Crystal & Symmetry & Case & Functional & Remark & Number of unpaired electrons per defect of charge +3 & Number of unpaired electrons per defect of charge -1 \\
\hline
Bi$_{6}$HfO$_{16}$P$_{2}$ & C2 & nitrogen on the oxygen site, site 2b at 0 0.76 0.5 & r²SCAN with HSE06 band edges & further charges may be stable & 2 & 0.00 \\